Calculated properties

SScZr in No. 129; r2SCAN; unit-cell edge length a 3.630 Å; lattice constant c 9.220 Å
Pb3SSeTe in Imm2, indium-for-lead substitution (site 3 of 3), In doping level: 16.7%; r2SCAN; unit-cell edge length a 4.360 Å; unit-cell parameter b 6.280 Å; lattice constant c 13.03 Å; average bond length at the dopant site (6 nearest neighbors) 3.055 Å; change in average atomic volume -1.945 %
NaHS (sodium hydrosulfide) in No. 160; r2SCAN; unit-cell edge length a 4.433 Å; lattice constant c 8.962 Å
ordered CdS<sub>0.6</sub>Te<sub>0.4</sub> in No. 8, P replacing S (site 2 of 3), 1 in 9; r2SCAN; unit-cell edge length a 7.480 Å; unit-cell parameter b 4.327 Å; lattice constant c 18.11 Å; average bond length at the dopant site (4 nearest neighbors) 2.516 Å; change in average atomic volume -0.179 %
vanadium aluminum carbide MAX phase in No. 194, Se replacing C, 1 in 8; r2SCAN; unit-cell edge length a 2.938 Å; lattice constant c 13.22 Å; average bond length at the dopant site (6 nearest neighbors) 2.253 Å; change in average atomic volume 4.523 %
Mo<sub>2</sub>Nb<sub>2</sub>S<sub>7</sub>Se in No. 156; r²SCAN+D3(BJ); unit-cell edge length a 3.266 Å; lattice constant c 24.62 Å
Al<sub>8</sub>MgNi<sub>4</sub> in No. 12; r2SCAN; unit-cell edge length a 9.833 Å; unit-cell parameter b 8.445 Å; lattice constant c 5.036 Å
Cd<sub>4</sub>HgSeTe<sub>4</sub> in No. 1, Ga replacing Cd (site 4 of 4), 1 in 12; r2SCAN; unit-cell edge length a 4.566 Å; unit-cell parameter b 6.470 Å; lattice constant c 12.13 Å; average bond length at the dopant site (4 nearest neighbors) 2.735 Å; change in average atomic volume -0.073 %